| Formula | Symmetry | Functional | Result |
|---|---|---|---|
| C16Cl6F4 | P21/c | r2SCAN+rVV10 | volume 13.9 Å³/atom |
| LaMg₂Ni₂ | No. 139 | DFT (r2SCAN) | resistivity times mean free path along worst axis 14.0 ×10⁻¹⁶ Ω m² |
| Nb₁₂Zn₃Sn | No. 47 | DFT (r2SCAN) | reflectance (450 nm) 57 %; reflectance (550 nm) 59 %; reflectance (633 nm) 63 %; reflectance (650 nm) 63 % |
| Hg₂GeSe₄ | No. 82 | r2SCAN+rVV10 shifted to the HSE06 gap | calculated onset above band gap 0.05 eV; onset of direct absorption at 10 per μm 2.42 eV; direct absorption at 589 nm 6.2 per μm; efficiency of an ideal solar cell 0.5 μm thick by direct absorption 31.1 % |
| Ni₄Rh₄Pt | No. 139 | DFT (r2SCAN) | mean Bader charge (Ni) 0.24 e; mean Bader charge (Rh) -0.10 e; mean Bader charge (Pt) -0.56 e |
| ordered Mg₀.₇₅Hg₀.₂₅Se | No. 215 | r2SCAN+rVV10 | bulk over shear modulus 3.23; longitudinal sound speed 3.97 km/s; transverse sound speed 1.86 km/s; mean sound speed 2.09 km/s; Debye temperature 208 K; minimum lattice thermal conductivity 0.48 W/(m K) |
| K2Li2US4 | C2/m | DFT (r2SCAN) | volume 23.5 Å³/atom |
| RbGaP₄O₁₂ | No. 12 | r2SCAN+SOC | valence spin splitting 0.00 meV; valence spin splitting coefficient α 0.00 eV Å; conduction spin splitting 0.00 meV; conduction spin splitting coefficient α 0.00 eV Å |
| Hf₅Ru₄Pd | No. 123 | DFT (r2SCAN) | states at Fermi level with spin-orbit coupling 0.46 per eV per atom |
| Li₃TlCl₆ | No. 146 | hybrid DFT (HSE06) | calculated least direct gap 3.59 eV; calculated band gap with spin-orbit coupling 3.50 eV; calculated least direct gap with spin-orbit coupling 3.57 eV |
| La₂Sc₂Ge₂O | No. 139 | DFT (r2SCAN) | permittivity at 633 nm (ε1) 4.4; permittivity at 633 nm (ε2) 16 |
| BaAgCrTe₃ | No. 11 | r2SCAN+rVV10 shifted to the HSE06 gap | refractive index at long wavelengths 3.33; electronic permittivity 11.1; refractive index at 589 nm 3.35; birefringence at long wavelengths 0.308; birefringence at 589 nm 0.597; onset of direct absorption at 1 per μm 0.95 eV |